{"compound": "KLu₂NbO₆", "space_group": "C2/m", "method": "DFT-PBEsol", "remark": "doubtful", "hole effective mass (harmonic mean over directions) [mₑ]": 1.894}
{"compound": "SrSn₂N₂", "space_group": "R3̄m", "method": "vdW-DF2", "hole effective mass (harmonic mean over directions) [mₑ]": 0.308, "Hill-averaged shear modulus GH [GPa]": 14.41, "VRH Young's modulus [GPa]": 37.31, "second-order elastic constant C11 [GPa]": 101.1, "second-order elastic constant C12 [GPa]": 42.43}
{"compound": "Bi₂Te₂O₇", "space_group": "C2/m", "method": "DFT (r2SCAN)", "remark": "doubtful", "hole effective mass (harmonic mean over directions) [mₑ]": 1.492}
{"compound": "Ca₄TeSF₄", "space_group": "C2/m", "method": "DFT (r2SCAN)", "remark": "doubtful", "hole effective mass (harmonic mean over directions) [mₑ]": 0.661}
{"compound": "SrSiAs2", "space_group": "I-42d", "method": "DFT (LDA)", "hole effective mass (harmonic mean over directions) [mₑ]": 0.232}
{"compound": "GdSH", "space_group": "P63/mmc", "method": "MVS", "hole effective mass (harmonic mean over directions) [mₑ]": 0.198, "max. atomic spin moment ms [μB]": 6.756}
{"compound": "CsKPdC₂", "space_group": "P3m1", "method": "mBJ", "remark": "doubtful", "hole effective mass (harmonic mean over directions) [mₑ]": 0.759}
{"compound": "Al₄GeSb₂Te", "space_group": "I4̄2m", "method": "r2SCAN+D3(BJ)", "hole effective mass (harmonic mean over directions) [mₑ]": 0.223}